Relaxed structures from a DFT study of these cases:
- Ir in place of one Pd atom in the top plane of the Pd(100) surface
- Ir in place of one Pd atom 1.9 Å below the Pd(100) surface
- Ir in place of one Pd atom 3.9 Å below the Pd(100) surface

They can include metastable forms, forms that only their symmetry keeps from distorting, and reference structures, such as a clean host or a free molecule. Many lattices were held, and may come from another functional. Learned potentials proposed many of the starting structures, and made any amorphous part.

A slab (1 Ir and 47 Pd atoms), relaxed in rev-vdW-DF2 with the first 16 atoms held:
48
Lattice="7.8173 0 0 0 7.8173 0 0 0 23.3" pbc="T T F"
Pd 0 0 5.5
Pd 3.909 0 5.5
Pd 1.954 1.954 5.5
Pd 5.863 1.954 5.5
Pd 0 3.909 5.5
Pd 3.909 3.909 5.5
Pd 1.954 5.863 5.5
Pd 5.863 5.863 5.5
Pd 1.954 0 7.454
Pd 5.863 0 7.454
Pd 0 1.954 7.454
Pd 3.909 1.954 7.454
Pd 1.954 3.909 7.454
Pd 5.863 3.909 7.454
Pd 0 5.863 7.454
Pd 3.909 5.863 7.454
Pd 3.914 0 9.405
Pd 7.812 0 9.405
Pd 1.955 1.96 9.405
Pd 5.863 1.956 9.403
Pd 3.91 3.909 9.403
Pd 7.816 3.909 9.403
Pd 1.955 5.857 9.405
Pd 5.863 5.862 9.403
Pd 1.954 0.001 11.336
Pd 5.863 0.001 11.386
Pd 3.922 1.968 11.356
Pd 7.804 1.967 11.356
Pd 1.955 3.909 11.387
Pd 5.863 3.909 11.384
Pd 3.922 5.851 11.356
Pd 7.805 5.851 11.356
Pd 3.921 0.001 13.286
Pd 7.804 0.001 13.286
Pd 1.954 1.968 13.287
Pd 1.954 5.851 13.286
Pd 5.863 1.964 13.363
Pd 3.919 3.909 13.363
Pd 7.807 3.909 13.363
Pd 5.863 5.854 13.363
Ir 1.954 0.001 15.03
Pd 5.863 0 15.272
Pd 0.081 1.873 15.284
Pd 3.827 1.872 15.284
Pd 1.954 3.909 15.271
Pd 5.863 3.908 15.284
Pd 0.081 5.946 15.284
Pd 3.826 5.946 15.284

A slab (1 Ir and 47 Pd atoms), relaxed in rev-vdW-DF2 with the first 16 atoms held:
48
Lattice="7.8173 0 0 0 7.8173 0 0 0 23.3" pbc="T T F"
Pd 0 0 5.5
Pd 3.909 0 5.5
Pd 1.954 1.954 5.5
Pd 5.863 1.954 5.5
Pd 0 3.909 5.5
Pd 3.909 3.909 5.5
Pd 1.954 5.863 5.5
Pd 5.863 5.863 5.5
Pd 1.954 0 7.454
Pd 5.863 0 7.454
Pd 0 1.954 7.454
Pd 3.909 1.954 7.454
Pd 1.954 3.909 7.454
Pd 5.863 3.909 7.454
Pd 0 5.863 7.454
Pd 3.909 5.863 7.454
Pd 0 0 9.392
Pd 3.909 0 9.418
Pd 1.953 1.953 9.402
Pd 5.865 1.953 9.402
Pd 0 3.909 9.418
Pd 3.909 3.909 9.406
Pd 1.953 5.865 9.402
Pd 5.865 5.865 9.402
Pd 1.936 0 11.375
Pd 5.881 0 11.375
Pd 0 1.936 11.375
Pd 3.909 1.95 11.354
Pd 1.949 3.909 11.354
Pd 5.868 3.909 11.355
Pd 0 5.881 11.375
Pd 3.909 5.868 11.354
Ir 0 0 13.306
Pd 3.908 0.001 13.31
Pd 1.946 1.947 13.304
Pd 5.87 1.947 13.305
Pd 0 3.909 13.31
Pd 3.908 3.909 13.288
Pd 1.946 5.871 13.304
Pd 5.87 5.871 13.305
Pd 1.93 0 15.223
Pd 5.886 0 15.223
Pd -0.001 1.93 15.223
Pd 3.908 1.961 15.229
Pd 1.96 3.909 15.229
Pd 5.856 3.909 15.229
Pd -0.001 5.887 15.223
Pd 3.908 5.856 15.228

A slab (1 Ir and 47 Pd atoms), relaxed in rev-vdW-DF2 with the first 16 atoms held:
48
Lattice="7.8173 0 0 0 7.8173 0 0 0 23.3" pbc="T T F"
Pd 0 0 5.5
Pd 3.909 0 5.5
Pd 1.954 1.954 5.5
Pd 5.863 1.954 5.5
Pd 0 3.909 5.5
Pd 3.909 3.909 5.5
Pd 1.954 5.863 5.5
Pd 5.863 5.863 5.5
Pd 1.954 0 7.454
Pd 5.863 0 7.454
Pd 0 1.954 7.454
Pd 3.909 1.954 7.454
Pd 1.954 3.909 7.454
Pd 5.863 3.909 7.454
Pd 0 5.863 7.454
Pd 3.909 5.863 7.454
Pd 0.015 0 9.41
Pd 3.894 0 9.41
Pd 1.954 1.94 9.409
Pd 5.863 1.953 9.402
Pd 0.001 3.909 9.403
Pd 3.907 3.909 9.403
Pd 1.954 5.878 9.409
Pd 5.863 5.865 9.402
Pd 5.863 0.001 11.35
Pd 5.863 3.909 11.348
Ir 1.954 0.001 11.362
Pd 0.021 1.934 11.352
Pd 3.887 1.934 11.351
Pd 1.954 3.909 11.35
Pd 0.021 5.884 11.351
Pd 3.887 5.885 11.352
Pd 0.012 0.001 13.291
Pd 3.895 0.001 13.291
Pd 1.954 1.943 13.292
Pd 5.862 1.955 13.291
Pd 3.908 3.909 13.293
Pd 7.816 3.909 13.293
Pd 1.954 5.876 13.291
Pd 5.862 5.863 13.292
Pd 5.862 0.001 15.207
Pd -0.001 1.955 15.231
Pd 3.907 1.955 15.232
Pd 1.953 3.91 15.208
Pd 5.862 3.909 15.227
Pd 3.908 5.863 15.231
Pd 7.816 5.864 15.231
Pd 1.954 0.001 15.254
